At the transition-state theory on HSE06-D3(BJ)//r2SCAN+rVV10 level, the reaction PH2* → PH* + H* (decomposition of an adsorbed fragment; the group's H moves to a surface As atom that is three or more bonds from its site) at two bonded surface atoms (In-PH2 and As-H) on otherwise clean (110)-oriented InAs surface (cell cross-section 1.57 nm² parallel to the surface) (remark: r2SCAN+rVV10 missed its lab check on barriers; the surface rearranged as it relaxed) shows a log10 of k in 1/s for the activated step at a temperature of 400 °C of 0.5, a log10 of k in 1/s for the activated step at a temperature of 550 °C of 2.5 and a log10 of k in 1/s for the activated step at a temperature of 700 °C of 3.9.
At the transition-state theory on HSE06-D3(BJ)//r2SCAN+rVV10 level, the reaction AsH3(g) → AsH2* + H* (dissociative adsorption; AsH2 goes to the B atom and H to the Ge atom) at the two atoms of one dimer (bare Ge and bare B) on clean Ge(001) 2×1 (cell cross-section 2.56 nm² parallel to the surface) (remark: r2SCAN+rVV10 missed its lab check on barriers) shows a log10 of the surface reaction rate constant in s⁻¹, starting from the adsorbed state, at 300 °C of 7.2, a log10 of the surface reaction rate constant in s⁻¹, starting from the adsorbed state, at 400 °C of 8.1 and a log10 of the surface reaction rate constant in s⁻¹, starting from the adsorbed state, at 500 °C of 8.7.
According to transition-state theory on ωB97M-V//r2SCAN+rVV10, the reaction O-H* + O-Mn(C5H5)* → (O)2Mn* + CpH (later ligand exchange; following O-H* + MnCp2 → O-Mn(C5H5)* + CpH; the grafted Mn is bonded to one O and one OH of the surface) on amorphous SiO2 with 4.1 OH per nm² (1.45 nm² cell) (remark: r2SCAN+rVV10 missed its lab check on barriers; one patch of a glass that a learned potential made; the products lie above the transition state) has a log10 of k in 1/s for the activated step at a temperature of 100 °C of 3.3, a log10 of k in 1/s for the activated step at a temperature of 200 °C of 5.3, a log10 of k in 1/s for the activated step at a temperature of 300 °C of 6.5 and a log10 of k in 1/s for the activated step at a temperature of 400 °C of 7.4.
According to transition-state theory on ωB97M-V//r2SCAN+rVV10, the reaction O-AlH2(NEtMe2)* + H2O → O-AlH(OH)(NEtMe2)* + H2 (co-reactant's ligand exchange; following O-H* + AlH3(NEtMe2) → O-AlH2(NEtMe2)* + H2; the grafted Al is bonded to one O and one OH of the surface) on α-Al2O3(0001), hydroxylated, 15.3 bridging OH groups/nm² (cell cross-section 1.37 nm² parallel to the surface) (remark: r2SCAN+rVV10 missed its lab check on barriers; other bonds change too) has a log10 of the surface reaction rate constant in s⁻¹, starting from the adsorbed state, at 300 °C of 7.0 and a log10 of the surface reaction rate constant in s⁻¹, starting from the adsorbed state, at 400 °C of 7.9.